Computed values

We ran DFT-LDA on MgCdHg₄Te₆ (space group P3m1, no. 156) and found that its formation energy is -0.29 eV/atom. When Ti₆Mo₂Cu₃Ni (space group I4mm, no. 107) is calculated with AM05 (remark: doubtful: it includes the strain energy of another functional's geometry), the formation energy is -0.13 eV/atom. When In₃Al₂P₃As₂ (space group Imm2, no. 44) is calculated with N12, the formation energy is -0.26 eV/atom. We ran PET-OMAD-S (machine-learned potential) on Y₂CuGa₃ (space group Cm, no. 8) and found that its formation energy is -0.66 eV/atom. When ScIn₂Al (space group P4/mmm, no. 123) is calculated with GGA-PBEsol, the formation energy is -0.36 eV/atom. When WHf₃Se₈ (space group P6̄m2, no. 187) is calculated with rVV10, the formation energy is -0.89 eV/atom. When Zr₂ZnGa (space group P4/mmm, no. 123) is calculated with optB86b-vdW (remark: doubtful: it includes the strain energy of another functional's geometry), the formation energy is -0.42 eV/atom. When Cd₄Pb₂Se₃STe₂ (space group C2, no. 5) is calculated with PBEsol+D3(BJ) (remark: doubtful: it includes the strain energy of another functional's geometry), the formation energy is -0.28 eV/atom. We ran PET-OMat-S (machine-learned potential) on In₄Al₂NSb₃As₂ (space group Pm, no. 6) and found that its formation energy is -0.06 eV/atom. We ran optB86b-vdW on LaAu₄ (space group I4/mmm, no. 139) (remark: doubtful: it includes the strain energy of another functional's geometry) and found that its formation energy is -0.59 eV/atom. When sodium indate (space group R3̄m, no. 166) is calculated with DFT-LDA (remark: doubtful: it includes the strain energy of another functional's geometry), the formation energy is -1.92 eV/atom. When Pb₃STeSe (space group Cmcm, no. 63) is calculated with PET-MAD-S 1.6 (machine-learned potential), the formation energy is -0.60 eV/atom. We ran HSE06 hybrid DFT on MnCoNiCd (space group F4̄3m, no. 216) and found that its formation energy is -0.06 eV/atom. We ran HSE06 hybrid DFT on Y₃RhGa₃Si₂ (space group P6̄2m, no. 189) and found that its formation energy is -0.93 eV/atom. When Sr2SBr2 (space group R-3m) is calculated with r²SCAN+rVV10, the formation energy is -2.54 eV/atom. We ran r²SCAN+SOC on InGaB₃P₅ (space group Cm, no. 8) (remark: doubtful: it includes the strain energy of another functional's geometry) and found that its formation energy is -0.20 eV/atom.